Within OFR2, Mg$_{3}$Y$_{2}$Sc in P4/mmm (remark: doubtful: it includes the strain energy of another functional's geometry) is found to have a ΔE$_{f}$ of -0.09 eV/atom. Within PBEsol, ScPt3Ga3 in R-3 is found to have a ΔE$_{f}$ of -0.83 eV/atom. ordered Hf$_{0.5}$Zr$_{0.5}$Cl$_{4}$ in P2 was studied in PET-OMat-S+D3(BJ) (machine-learned potential), where its ΔE$_{f}$ equals -2.13 eV/atom. A 2D slab of Ti$_{3}$Se$_{2}$ in I4/mmm (1 layer) was studied in LDA (remark: doubtful: it includes the strain energy of another functional's geometry), where its ΔE$_{f}$ equals -0.94 eV/atom. Within PET-OMat-S (machine-learned potential), HfPdSi in P$\bar{6}$2m is found to have a ΔE$_{f}$ of -0.89 eV/atom. Ta$_{5}$Mo in P4/mmm was studied in HSE06 (remark: doubtful: it includes the strain energy of another functional's geometry), where its ΔE$_{f}$ equals -0.08 eV/atom. Within r2SCAN, Ti3Co2 in P4/mmm is found to have a ΔE$_{f}$ of -0.33 eV/atom. Within HSE06, SnGeSeTe in R3m (remark: doubtful: it includes the strain energy of another functional's geometry) is found to have a ΔE$_{f}$ of -0.20 eV/atom. NbPtCu in P$\bar{6}$m2 was studied in HSE06 (remark: doubtful: it includes the strain energy of another functional's geometry), where its ΔE$_{f}$ equals -0.45 eV/atom. Within r²SCAN+D3(BJ), chloromagnesite (MgCl$_{2}$) is found to have a ΔE$_{f}$ of -2.21 eV/atom. When it is measured, the formation enthalpy is -641.62 kJ/mol, or -2.2166 eV/atom (chloromagnesite, 298 K). Within r²SCAN+rVV10, Tl$_{4}$ZrSe$_{4}$ in C2/m is found to have a ΔE$_{f}$ of -0.86 eV/atom. A 2D slab of TiSe$_{2}$ in P6$_{3}$/mmc (1 layer) was studied in TM (remark: doubtful: it includes the strain energy of another functional's geometry), where its ΔE$_{f}$ equals -1.13 eV/atom.